At the HSE level, freestanding 1T-HfS2 monolayer with one Cr adatom (remark: may be a broken-symmetry spin state; such sites, shapes and spins missed their lab check) shows a total magnetic moment (spin only) in charge state -1 of 3 μB and a total magnetic moment (spin only) in charge state -2 of 2 μB. According to HSE, Ca on Ga's site next to Sc on Ga's site in wurtzite GaN (P63mc) (charge +1, spin 1, about Cs symmetry, nucleus: Ga with 4 N at 1.93 to 1.95 Å, 4.66 Å from the atom with the most spin, mean of 2 alike) (remark: the sign means little, as η is near 1) has a CQ(⁶⁹Ga) of 5.11 MHz and an electric field gradient asymmetry parameter of 0.97. At the RPBE-D3//r2SCAN+rVV10 level, H2O2 on the bare GaAs(110) surface (coverage 0.74 per nm², reacted: split into OH2 (on Ga) and O (on As and Ga), 1 O-O and 1 O-H bonds opened and 1 O-H bond formed) (remark: the same calculation in r2SCAN+rVV10 missed its lab check; other products may be lower) shows an E_ads for reactive adsorption from the gas phase (negative if exothermic) of -3.09 eV. According to BEEF-vdW on rev-vdW-DF2 geometries, an ordered monolayer of the carboxylic acid C9H18O2 (R-COOH → RCOO* + ½ H2, R = octyl) on unmodified aluminum (111) (remark: not checked against measurements; a thicker slab binds a little more weakly; a small difference, which magnifies errors) has a ΔE_rxn per additional molecule for a coverage change from 3.63 to 4.15 nm⁻² (exothermic if negative) of -2.3 eV and a ΔE_rxn per additional molecule for a coverage change from 4.15 to 4.84 nm⁻² (exothermic if negative) of -1.4 eV.